Simulation summary

gas-phase abstraction Co(Me-amd)2 + OH → Co(CH3NC(CH2)NCH3)(Me-amd) + H2O, Me-amd: N,N'-dimethylacetamidinate by ωB97M-V//ωB97X-D3(BJ) => Eckart transmission coefficient for the highest-energy transition state at 100 °C 1, Eckart transmission coefficient for the highest-energy transition state at 200 °C 1, Eckart transmission coefficient for the highest-energy transition state at 300 °C 1, Eckart transmission coefficient for the highest-energy transition state at 400 °C 1
reaction Cu(hfac)(cod)* → Cu(hfac)* + cod* on Al-terminated θ-CuAl2(001) precovered with 1.6 hfac per nm², 1.83 nm² cell, cod: 1,5-cyclooctadiene, hfac: hexafluoroacetylacetonate by harmonic transition-state theory on rev-vdW-DF2 (remark: this method missed its lab check on clean surfaces' barriers; the barrier may be far too high, as the path may not begin at the reactant's lowest pose; the surface itself rearranges; the layer rearranges into a higher form than its reference, and a lower one may exist; may be too fast, as any rise to the separated fragments isn't counted; further bonds break past the saddle) => log₁₀ of the reaction probability per gas-surface collision at 300 °C, without blocking by the layer 0.0
Pt₂Si (platinum silicide) (I4/mmm) by r2SCAN (remark: not checked against measurements) => ballistic conductance per cross-sectional area of the bulk crystal for [11̄1̄] transport at 300 K 0.804 ×10¹⁵ S/m²
organosilicate glass (SiCOH) with one methyl group to each Si (modelled as Si22C22O33H66), reaction Si-CH3 + CH3OH → Si-OCH3 + CH4 of one molecule with one Si-CH3 bond, at one 1.86 Å bond picked as typical, with the attacked Si bonded to 2 O and 2 C, and the leaving C to 3 H and 1 Si at angles of 110°, 111° and 112° to the bond, at the transition state by r2SCAN+rVV10 (remark: the glass is a bond-switching model) => imaginary frequency (rest of the glass fixed) 1040 cm^-1, Si–C distance for the scissile bond (attacked to departing atom) 2.21 Å, Si···O separation of the attacked centre and the guest molecule's O 1.90 Å, separation between the incoming molecule's O and the transferred H 1.28 Å, C···H distance (leaving atom to transferred atom) 1.33 Å
rhombohedral LaAlO₃ (R3̄c), As hopping between interstitial positions, path: the lowest for long-range travel, charge -1 by PBEsol (remark: rough, as the host's stress is far from linear; depends on the cell's size; a rival form or path lies close; not checked against measurements) => pressure derivative of the migration barrier, dE_m/dP 7.2 Å3, biaxial strain sensitivity of the activation energy for migration, (001) plane, tension positive -80 meV/%, smallest signed change in migration barrier per unit tensile strain over all orientations, uniaxial stress along [100] -171 meV/%, max. dE_m/dε over orientations (uniaxial stress ∥ [100], tensile ε > 0) 71 meV/%
extra Co atom in amorphous SiO₂ with one OH group per six Si, charge state +3, E_F at midgap, averaged over the lowest-energy site of each cell by HSE06 on r2SCAN geometries (remark: not checked against measurements; the glass is a bond-switching model; charge or spin leaves the guest in some cells; an electronic state is unsure) => dissolution energy with respect to a free Co atom 2.91 eV
rutile cell of 8 TiO₂ formula units with 2 Ti replaced with La and 1 O atom removed, most energetically favorable configuration examined, (101) film epitaxially constrained to the SnO₂ lattice, symmetry P1, ideal rutile parent-cell axes by r2SCAN+rVV10 (remark: not checked against measurements; the rutile cell is probably only metastable; the rutile cell is partly reconstructed; for one orientation of the dopants; the film keeps a shear from its dopants' order) => unit cell parameter a 5.006 Å, lattice parameter b 4.761 Å, unit-cell dimension c 3.192 Å
Cu (Fm-3m), in uniaxial strain normal to (100), lateral lattice held by RPBE (remark: past the first instability in r2SCAN) => true stress σ at a tensile strain of 15% 15.8 GPa
initially clean amorphous Al₂O₃ with 9.9 O atoms per nm² replaced by S, 1.11 nm² supercell by r2SCAN+rVV10 (remark: a rebuilt layer, which a real surface needn't reach; one patch of a glass that a learned potential made; the slab may be too thin) => shift of the vacuum level from the unmodified surface, relative to the potential deep in the slab 1.90 eV
Si(111):H (1 H per top Si), etch step (*Si)3Si(CH3) + H2O(g) → (*Si)2Si(CH3)(OH) + *SiH (H2O breaking the Si-Si back bond), cell area 1.15 nm² by HSE06-D3(BJ)//r2SCAN+rVV10 (remark: not checked against measurements) => E_ads = E(surface + reactant) − E(surface) − E(reactant) -0.13 eV, reaction energy ΔE_r (product relative to isolated reactants) 0.41 eV
amorphous phase of In-Ga-Zn-O with 1:4:1 cation stoichiometry, Ga atom (with a share of the trapped electrons; neighbours O at 1.83, 1.90 and 1.91 Å; nearest metal In at 2.64 Å; 1.48 Å from the defect) at an O vacancy (charge 0; the missing O was bonded to 1 In, 1 Ga and 1 Zn; nearest metals Ga at 1.5 Å, In at 1.8 Å, Zn at 2.5 Å, Ga at 3.3 Å and Ga at 3.5 Å) by HSE06 ΔSCF on r2SCAN geometries (remark: not checked against measurements; a learned potential made the glass) => Ga 2p XPS binding energy shift vs. the mean over Ga atoms in the defect-free film -0.78 eV
amorphous In-Ga-Zn oxide (In:Ga:Zn = 3:1:2), O atom (neighbours Ga at 1.93 Å (which has 4 O), Zn at 1.98 Å (4 O), In at 2.27 Å (5 O), In at 2.31 Å (6 O); 2.77 Å from the defect) at an O vacancy (charge +2; the missing O was bonded to 2 In, 1 Ga and 1 Zn; nearest metals In at 1.9 Å, Ga at 2.0 Å, In at 2.6 Å, In at 2.9 Å and Zn at 3.2 Å), 1 eV broadening, energy scale calibrated to ZnO's measured peak by r2SCAN with half a core hole (remark: such values missed their lab check; a learned potential made the glass; includes a lasting rearrangement of the glass) => oxygen K-edge photoabsorption onset (defined by σ reaching 0.25 Mb) 531.97 eV, centroid energy of the O K-edge absorption spectrum between 528 and 548 eV 538.43 eV, O K-edge XAS peak position (1st of 2 peaks) 534.8 eV, O K-edge XAS peak position (peak 2 of 2) 536.4 eV
clean Mo(110) surface, O atom (bonded to C and Hf) of intact adsorbed Hf(OiPr)4, surface coverage 0.65 nm⁻² by r2SCAN ΔSCF on r2SCAN+rVV10 geometries (remark: its lab check passed, but had no case like this; a charge-transfer final state, so the main line may lie higher) => O 1s binding energy (referenced to the Fermi level, calibrated to one measured line) 531.36 eV
isolated Ag adatom on Rh(111) under 3% biaxial compressive strain by PBEsol => d_TS(ad–Rh), shortest, lowest-barrier hop 2.62 Å, z_TS − z_top(clean) for the lowest-barrier hop 2.23 Å, Bader charge at the saddle point of the lowest-barrier hop 0.15 e, size of the adatom's Hirshfeld spin moment at the activated state of the easiest hop 0.00 Bohr magnetons
amorphous In-Ga-O with In:Ga = 1:2, In atom (bonded to 5 O; 3.81 Å from the defect) at an O vacancy with one H 3.6 Å away (charge -1; as H on metal; the missing O was bonded to 1 In and 2 Ga; the metals nearest to the vacant site are In at 1.5 Å, Ga at 1.7 Å, In at 2.5 Å, Ga at 3.0 Å and Ga at 3.3 Å) by HSE06 on r2SCAN geometries (remark: such values missed their lab check, which had only other elements; a learned potential made the glass; metals trap two of the electrons, and in HSE06 such forms are almost never as stable as charge +1; the sign means little, as η is near 1) => C_Q(¹¹⁵In) -186 MHz
2H-MoS2 (P63/mmc) with Cl on 6.25% of the S sites (2.3×10²¹ cm⁻³), bulk layered crystal, periodic array of neutral dopants, at the undoped r2SCAN+rVV10 lattice, site symmetry 3m, no spin-orbit coupling by LAK on r2SCAN+rVV10 geometries (remark: not checked against measurements; another form is close in energy, and other methods may prefer it; its carriers are neither clearly free nor bound) => VBM energy of the doped crystal relative to the pristine VBM, after alignment at the host cores -0.063 eV, Bloch spectral weight of the VB edge 97 %, fraction of the valence band edge state on chlorine 0.5 %, VBM exchange splitting ΔE_ex (minority − majority) 0.084 eV
zinc-blende GaAs (F-43m), Mg on Ga's site next to O on As's site, in its lowest form at each charge by HSE06 => minimum principal component of the elastic dipole tensor, charge state -1, Fermi level at the valence band maximum (positive for expansion) -9.8 eV, intermediate principal value of the elastic dipole tensor (positive = expansive) for charge state -1, Fermi level at the VBM -8.8 eV, largest eigenvalue of the defect force-dipole tensor at charge -1, with the Fermi level at the valence band edge (positive when the defect expands the lattice) 1.4 eV
amorphous phase of In-Ga-Zn-O with 1:2:1 cation stoichiometry, H atom (of a hydroxyl; nearest O at 1.005 and 1.61 Å; its O has Ga at 1.88 Å (which has 4 O), In at 2.11 Å (4 O)) at interstitial H (charge +1; as a hydroxyl; nearest metals Ga at 2.4 Å, Ga at 2.5 Å, In at 2.6 Å, Ga at 2.7 Å and In at 3.0 Å) by HSE06 on r2SCAN geometries (remark: such values missed their lab check, which had only other elements; a learned potential made the glass) => NQCC C_Q for ²H 0.177 MHz, quadrupolar asymmetry 0.09
Zr(NMe2)4 adsorbed on fluorinated bixbyite Y2O3(111), with 3.1 bridging F per nm², coverage 0.52 per nm², intact by r2SCAN+rVV10 => shortest bond from adsorbate N to surface Y 2.58 Å, shortest bond from adsorbate Zr to surface O 2.19 Å, largest change in zirconium-nitrogen bond length on adsorption 0.153 Å, largest change in carbon-nitrogen bond length on adsorption 0.021 Å, largest change in carbon-hydrogen bond length on adsorption 0.016 Å
scission by aqueous HF₂⁻ of the Sn–N bond in a Sn(OH)₃-NHSn(OH)₃ cluster modeling the oxidized surface of tin nitride, 3 additional explicit water molecules, 1 M etchant, pathway in which the metal first binds the incoming group by ωB97M-V/C-PCM//B3LYP-D4 (remark: this method missed its lab check; includes the metal's uptake of water; the metal may hold too few waters; forms with a further bridge, which can be much lower, were left out) => ΔG(TS2, Sn–F formation + H transfer) vs. separated reactants at 25 °C -114.3 kJ mol⁻¹, G_rel of intermediate 2 after coordination of a new non-water ligand to the metal and before bond cleavage (25 °C, reference: separated reactants) -174.7 kJ mol⁻¹
(101) surface of α-cristobalite SiO₂ with 4.9 Q³ silanols/nm², band of the O-H stretch of hydrogen-bonded OH bonded to Hf and Si (one mode per cell) at the reacting site after the step O-HfCl3* + H2 → O-HfHCl2* + HCl (earlier: HfCl4 binds at O-H and loses Cl as HCl), 1.6 nm² surface cell by HSE06-D3(BJ) (remark: not checked against measurements; the product may have lower forms) => surface-normal component of the infrared intensity per cell 0.0 km/mol
SrZrO₃ perovskite with 2 N on O sites and 1 oxygen vacancy per 8 f.u., lowest-energy config. found, stress = 0, SG P1, pseudocubic a ≤ b ≤ c by r2SCAN+rVV10 (remark: not checked against measurements) => unit cell parameter a 4.097 Å, lattice parameter b 4.109 Å, unit-cell dimension c 4.127 Å, V/f.u. 69.48 Å3, mean angle subtended at a shared anion by adjacent octahedral cations 156.7 degrees, max. cell-angle deviation from 90° 0.3 degrees
model 2 of an amorphous SiO₂ film on amorphous InGaZnO₄, In atom (bonded to 4 O at 2.10 to 2.12 Å and 1 N at 2.13 Å; bonded to the added N; 0.1 Å into the amorphous InGaZnO4 from the interface) at an O vacancy with added N (charge -1; 1.7 Å into the amorphous SiO2 from the interface) in a stack by HSE06 (remark: one small model of the interface) => In IAO charge (ground state) 1.21 e
the second transition state in the aqueous cleavage of the Si-H bond of Si(SiH3)3-H (a cluster model of silicon) by HF2⁻, no further explicit waters, etchant at 1 mol/L, associative path; at this point: Si-H breaks and H transfer by B3LYP-D4/C-PCM => silicon–hydrogen separation along the bond to the leaving group 2.096 Å, imaginary frequency (absolute value) 110 cm^-1
rock salt AlN with Ca on 25% of the cation sites and Sn on 25% of the cation sites, stress-free, one quasi-random Al24Ca12Sn12N48 cell by LDA (remark: not checked against measurements) => a lattice parameter 4.396 Å
initially bare Nb(110), after adsorbing 4.3 I per nm², removal of one surface atom as Nb(g), 0.92 nm² cell by rev-vdW-DF2//r2SCAN+rVV10 (remark: not checked against measurements; an upper bound) => minimum removal energy over the sites sampled, any ligands coming from the surface 8.54 eV
pristine 4H-SiC(112̄0) slab after HF adsorption at 11.2 per nm², 1.07 nm² supercell by r2SCAN+rVV10 (remark: a rebuilt layer, which a real surface needn't reach) => average Bader atomic charge before the modification, for lifted surface Si bonded to 2 of the added F 2.74 e, average Bader charge after modification on lifted surface Si bonded to 2 added F 3.17 e, avg. Si–C backbond length, pre-modification (only bonds left intact, raised surface Si with 2 added F attached) 1.762 Å, average post-modification Si–C bond distance over the unbroken backbonds of lifted surface Si coordinated to 2 added F 1.854 Å
amorphous phase of In-Ga-Zn-O with 2:1:1 cation stoichiometry, Ga atom (bonded to 5 O and 1 H; to 5 O without the defect; 1.89 Å from the defect) at interstitial H (charge -1; as H on metal; nearest metals In at 1.8 Å, Ga at 1.9 Å, Ga at 2.7 Å, Ga at 3.2 Å and In at 3.2 Å) by r2SCAN (remark: such values missed their lab check; a learned potential made the glass; the structure isn't a minimum in HSE06; usually not the lowest form at this charge; includes a lasting rearrangement of the glass) => quadrupole interaction constant C_Q of the ⁷¹Ga nucleus 6.7 MHz, quadrupolar asymmetry 0.50
intermetallic ScAl (Pm3̄m), Cu diffusing by the vacancy mechanism, substitutional on the Sc site, paired with a Sc vacancy, chemical potentials limited by the elemental phases or spontaneous vacancy formation, competing compounds neglected by optB86b-vdW on r2SCAN geometries (remark: the same calculation in r2SCAN missed its lab check; the whole cell distorts, so it may depend on the cell's size; may not be converged with the cell's size; an upper bound; diffusion in real samples may be far faster) => activation energy of diffusion with equilibrium vacancies, Sc-rich 2.65 eV, activation energy of diffusion with equilibrium vacancies, Al-rich 1.70 eV
aminated monoclinic HfO₂(001) with 3.8 × 10¹⁴ cm⁻² bridging NH₂ and 3.8 × 10¹⁴ cm⁻² bridging OH, O atom (bonded to H and C, and to Hf of the surface; accepting an H bond from N, donating an H bond to O) of intact adsorbed iPrOH, surface coverage 0.95 nm⁻² by r2SCAN on r2SCAN+rVV10 geometries (remark: the surface is metastable, as it has a lower form) => O Bader charge (ground state) -1.26 e, QTAIM charge of O in the presence of the core hole, including the hole's charge -0.80 e, Bader electron gain ΔN of the adsorbate in response to core ionization (overestimates the transferred charge) 0.17
otherwise H-terminated diamond(001)-(2×1) surface, reaction NH2* → NH* + H* (decomposition of an adsorbed fragment; the group's H moves to a surface C atom that is bonded to its site) at the two atoms of one dimer (C-NH2 and bare C), 1.01 nm² supercell by ωB97M-V//r2SCAN+rVV10 with a CCSD(T) cluster correction (remark: not checked against measurements) => net energy change on reaction, ΔE -0.31 eV
OH adsorbed on bare Ag(111), coverage 0.87 per nm², intact by r2SCAN+rVV10 => shortest bond from adsorbate O to surface Ag 2.26 Å, largest change in oxygen-hydrogen bond length on adsorption -0.011 Å